Computed values

PBEsol predicts that the (001) surface of yttrium tantalate (YTaO4) (space group #4) (5.3 Å film) has an electron affinity χ of 1.12 eV.

PBEsol gives the (11-20) surface of ferroelectric lithium tantalate (10.3 Å film) an electron affinity χ of 3.42 eV.